Simulation summary

PET-OMat-S (machine-learned potential) run on Ga4Al2N4SbP (Cm), +3% biaxial strain in the (100) plane finished: lowest optical phonon at the zone centre (negative if imaginary) = 99.09 cm⁻¹
MACE-MPA-0+D3(BJ) (machine-learned potential) run on monoclinic Cd₃ZnS₃Te (Pm), -0.5% (010) biaxial strain finished: lowest optical phonon at the zone centre (negative if imaginary) = 36.02 cm⁻¹
DFT-PBEsol run on orthorhombic CdBeSSe (Pmn2₁) finished: lowest optical phonon at the zone centre (negative if imaginary) = 44.95 cm⁻¹, mean electronic relative permittivity = 6.327, long-wavelength refractive index (mean over directions) = 2.515
DFT-PBEsol run on orthorhombic In₃AlN₃Sb (Pmm2) finished: lowest optical phonon at the zone centre (negative if imaginary) = 69.33 cm⁻¹
DFT-PBEsol run on tetragonal Ir-Pt-Pd compound IrPt₂Pd (P4/mmm), in the unit cell of CoPt₂Pd finished: lowest optical phonon at the zone centre (negative if imaginary) = 99.76 cm⁻¹
optB88-vdW run on PtTe (R-3m), +0.8% biaxial strain in the (0001) plane finished: lowest optical phonon at the zone centre (negative if imaginary) = 83.65 cm⁻¹
DFT (r2SCAN) run on triclinic Ba₄BiAs₃O₁₀ (P1) finished: lowest optical phonon at the zone centre (negative if imaginary) = 41.47 cm⁻¹, mean electronic relative permittivity = 4.069, long-wavelength refractive index (mean over directions) = 2.017
DFT (r2SCAN) run on tetragonal La-Mg-Cu compound LaMg₂Cu₂ (I4/mmm) finished: lowest optical phonon at the zone centre (negative if imaginary) = 101.0 cm⁻¹